a mean-field microkinetic model on optB88-vdW//rev-vdW-DF2 (worse than guessing on published processes) predicts that the three-step Ru(butadiene)(ethylbenzene)/HI/H2 thermal ALD process for Ru on Ru(0001) (doses: 10 Pa for 2 s then 100 Pa for 10 s then 100 Pa for 10 s, with 5 s purges, PhEt: ethylbenzene) (remark: this model missed its lab check; the precursor already loosens a ligand as it lands; the model has no sink for the precursor's carbon, so any that stays limits growth; self-limited growth, with solid C favoured; may be a numerical spike) has a net per-cycle Ru growth at 300 °C of 0.41 atoms/nm².